Computed values

monoclinic ordered W0.5Mo0.5Se2 in #12, 2D sheet, thickness of 3 layers by HSE06@PBE -> E_vac − E_CBM 3.58 eV
orthorhombic zinc germanium nitride in #33, (100) surface, film 5.4 angstroms in thickness by revPBE+D3(BJ) -> E_vac − E_CBM 3.99 eV